{"compound": "calcium aluminum telluride (CaAl₂Te₄)", "space_group": "#125", "system": "+1% (001) biaxial strain, out-of-plane dimension fixed", "method": "HSE06 hybrid DFT", "calculated bandgap energy [eV]": 2.00}
{"compound": "Sn₂Ge₅C", "space_group": "#160", "method": "PET-MAD-S 1.6 (machine-learned potential)", "V/N [Å3/atom]": 22.3}
{"compound": "HgLi₂SiS₃Se", "space_group": "#8", "method": "SevenNet-0 (machine-learned potential)", "remark": "without LO-TO splitting", "ω_max(Γ) [cm-1]": 473}
{"compound": "strontium calcium ruthenium phosphide (Sr₃CaRu₄P₄)", "space_group": "#107", "method": "r2SCAN+SOC", "remark": "doubtful: it includes the strain energy of another functional's geometry", "SrRuP–CaRuP mixing energy (P4/nmm endmembers as reference) [meV atom⁻¹]": -0.319}
{"compound": "Ba3FeNb2O9", "space_group": "P-3m1", "method": "r2SCAN meta-GGA", "remark": "without LO-TO splitting", "ω_max(Γ) [cm-1]": 739}
{"compound": "Ti₂N₂O", "space_group": "#139", "method": "DD-r2SCANH", "calculated bandgap energy [eV]": 1.86}
{"compound": "silver copper iodide (AgCu₂I₄)", "space_group": "#111", "system": "-1.2% (001) biaxial strain", "method": "HSE06 hybrid DFT", "remark": "doubtful: the k-mesh, or the interpolation on it, may be too coarse", "DOS near E_F (about ±0.2 eV) [states/eV per atom]": 0.706}
{"compound": "barium ruthenium rhodium phosphide (BaRuRhP₂)", "space_group": "#119", "method": "r2SCAN meta-GGA", "ΔE_f [eV per atom]": -1.13}